Simulation summary

When tetragonal Ca3STe2 in No. 139 is calculated with DFT (r2SCAN), the direction-averaged hole mass mh (harmonic mean) is 0.370 m_0.
We ran DFT (PBEsol) on orthorhombic Al2In2As3N in No. 38 and found that its enthalpy of formation is -0.2 eV per atom.
When orthorhombic CdPb2SSe2 in No. 44 is calculated with PET-MAD-S 1.6 (machine-learned potential) (remark: without LO-TO splitting), the highest optical phonon frequency at Γ is 188 cm⁻¹.
When hexagonal Sc2NaRbS4 in No. 187 is calculated with DFT (PBEsol), the V/N is 22 A^3/atom.